Computed values

Q: What does r2SCAN+D3(BJ) give for SiSSe [Cmmm]?
A: The ΔE relative to C2/m is 1.42 meV atom⁻¹.